DFT results

At the r²SCAN level, the crystalline Ir–amorphous Al2O3 interface, with 7 interfacial O atoms per nm² (remark: a learned potential made the glass; this method failed its lab check) shows an effective work function of 6.359 eV.